Al(N(CH3)2)2(dmap) adsorbed on Al-terminated NiAl(100) (dmap: 1-dimethylamino-2-propoxide) was studied in rev-vdW-DF2, where its shortest adsorbate-surface Al-Al bond length equals 2.49 Å, its minimum adsorbate–surface O–Al distance equals 1.92 Å, its minimum adsorbate–surface N–Al distance equals 2.04 Å, its longest C-C bond length in the adsorbate equals 1.53 Å, its aluminum–oxygen bond length in the adsorbate equals 1.93 Å and its carbon–oxygen bond length in the adsorbate equals 1.46 Å.
Within rev-vdW-DF2, AlCp adsorbed on Al/Cu-terminated η2-CuAl(001) (axes b < c < a) is found to have a shortest adsorbate-surface Al-Al bond length of 2.65 Å, a minimum adsorbate–surface Al–Cu distance of 2.98 Å, a d_max(Al-C) within the adsorbate of 2.48 Å and a longest C-C bond length in the adsorbate of 1.43 Å.